Calculated properties

Calculations on Sn2CGe (11-20) [R3m, no. 160] (3.9 Å slab) with DFT-LDA yield a surface formation energy of 0.6 J/m2.
With DFT (PBEsol), we obtain for NiFeB2 (010) [Amm2, no. 38] (5.7 Å slab) a surface formation energy of 3.3 J/m2.
Calculations on the (010) surface of SrCaSi [Pnma] (9.8 Å film) with PBE+D4 (remark: doubtful: it includes the strain energy of another functional's geometry) yield a surface formation energy of 0.8 J/m2.
With r2SCAN meta-GGA, we obtain for the (11-20) surface of TiP-type HfAs [P63/mmc] (7.5 Å film) (remark: doubtful: it includes the strain energy of another functional's geometry) a surface formation energy of 1.5 J/m2.
Calculations on K2NiF4-type VSr2O4 (001) (6.4 Å slab) with DFT (PBEsol) (remark: doubtful: it includes the strain energy of another functional's geometry) yield a surface formation energy of 0.7 J/m2.
With DFT (PBE), we obtain for the (11-20) surface of AgAl [R-3m] (7.4 Å film) a surface formation energy of 0.8 J/m2.
With PET-OMAD-S (machine-learned potential), we obtain for the (11-20) surface of GeSiC2 [R3m] (9.5 Å film) a surface formation energy of 2.1 J/m2.
With EAM (force field), we obtain for NiCo4Fe5 (110) [P4/mmm, no. 123] (4.0 Å slab) a surface formation energy of 1.7 J/m2.
With DFT (PBE), we obtain for Zn3Cd2MgO6 (100) [C2, no. 5] (10.1 Å slab) a surface formation energy of 0.8 J/m2.
With LDA (VWN), we obtain for the (001) surface of rock-salt BaSe [Fm-3m] (9.8 Å film) (remark: doubtful: it includes the strain energy of another functional's geometry) a surface formation energy of 0.4 J/m2.
With DFT (PBE), we obtain for ordered InAs0.5Sb0.5 (11-20) [P3m1, no. 156] (9.1 Å slab) a surface formation energy of 0.3 J/m2.
With optB88-vdW, we obtain for NbPS (001) [Immm, no. 71] (18.0 Å slab) (remark: doubtful: it includes the strain energy of another functional's geometry) a surface formation energy of 1.5 J/m2.
With MACE-MPA-0 (machine-learned potential), we obtain for AlInO3 (11-20) [R3m, no. 160] (8.1 Å slab) a surface formation energy of 1.1 J/m2.
Calculations on monoclinic GaInO3 (100) (12.7 Å slab) with DFT (PBE) (remark: doubtful: it includes the strain energy of another functional's geometry) yield a surface formation energy of 0.4 J/m2.
With MACE-MPA-0 (machine-learned potential), we obtain for FeNi3 (100) [Pmmn, no. 59] (6.0 Å slab) a surface formation energy of 2.1 J/m2.
With optB88-vdW, we obtain for ordered In0.8Ga0.2P (100) [Imm2, no. 44] (6.1 Å slab) (remark: doubtful: it includes the strain energy of another functional's geometry) a surface formation energy of 0.8 J/m2.